*CH3CH2C(O)CHCCHC + *O → *CH3CHC(O)CHCCHC + *OH on Ru(0001) by harmonic transition-state theory on RPBE//rev-vdW-DF2 (remark: the barrier may be too low, as DFT didn't follow the whole path) -> common logarithm of the rate constant of the forward reaction in s⁻¹ per site, at 200 °C and unit coverages 1.6, common logarithm of the rate constant of the forward reaction in s⁻¹ per site, at 300 °C and unit coverages 3.6, common logarithm of the rate constant of the forward reaction in s⁻¹ per site, at 400 °C and unit coverages 5.0, common logarithm of the rate constant of the back reaction in s⁻¹ per site, at 300 °C and unit coverages 9.6
CH2NH(ads) → CHNH(ads) + H(ads) on the Mo(321) surface by harmonic transition-state theory on rev-vdW-DF2 (remark: this method missed its lab check on barriers) -> log10 kf(200 °C) in s⁻¹ 9.5, log10 kf(300 °C) in s⁻¹ 10.2, log10 kf(400 °C) in s⁻¹ 10.7, common logarithm of the rate constant of the back reaction in s⁻¹ per site, at 300 °C and unit coverages 5.1, reactive sticking coefficient at 300 °C (log10) 0.0